First-principles data

With PBEsol, we obtain for CoZnSiO4 (space group Imma) (+2% biaxial strain in the (100) plane) a lattice constant a of 5.542 Å, a lattice constant b of 5.875 Å, a lattice constant c of 8.583 Å, a density of 5.144 g/cm³, a mean distance to the nearest neighbour of 1.863 Å and a shortest distance from Co to its first shell of neighbours of 1.942 Å.

Calculations on CaHgGeSe₃ (space group No. 174) with PBE yield a lowest optical phonon at the zone centre (negative if imaginary) of 30.47 cm⁻¹.

With rSCAN, we obtain for Pb₂Sn₄S₃Se₃ (space group No. 6) a calculated smallest direct gap of 0.692 eV.

Experiment gives unstrained ZnSiP2 (I-42d) a Debye temperature of 445.2 K (calorimetric, extrapolated to 0 K). Calculations on ZnSiP₂ (space group No. 122) (on the lattice of ZnGeP2) with CHGNet 0.3.0 (machine-learned potential) yield an elastic constant C44 of 11.59 GPa, a Poisson's ratio (Hill average) of 0.374, a longitudinal speed of sound in a polycrystal of 4.054 km/s, a transverse speed of sound in a polycrystal of 1.818 km/s and an elastic Debye temperature of 222.5 K.